{"compound": "hcp Tl", "method": "PBE", "D(E) averaged from about 0.2 eV below to about 0.2 eV above EF [states/eV per atom]": 0.449, "Fermi-surface average of vF [10⁵ m/s]": 10.51}
{"compound": "WC-type NbN", "system": "(11-20) face, 5.9 Å slab", "method": "PBE", "D(E) averaged from about 0.2 eV below to about 0.2 eV above EF [states/eV per atom]": 0.624}